β-gallia (space group C2/m), cobalt-on-gallium substitution, Ga site with 6 O ligands, mean bond length 2.00 Å, net spin moment 1 μB when the charge is +1 and 0 μB when it is 0 by HSE06 (remark: the spin is unsure) => (+1/0) defect level above the top of the valence band 0.95 eV, (+1/0) defect level below the bottom of the conduction band 3.26 eV
B-Ta2O5 (space group C2/c), Co on Ta's site by r2SCAN with HSE06 band edges (remark: less sure for a partly filled d or f shell; the host's gap is unsure; this method missed its lab check) => (+3/0) defect level above the top of the valence band 1.02 eV, (+3/0) defect level below the bottom of the conduction band 3.72 eV, (-2/-3) defect level above the top of the valence band 2.75 eV, (-2/-3) defect level below the bottom of the conduction band 1.99 eV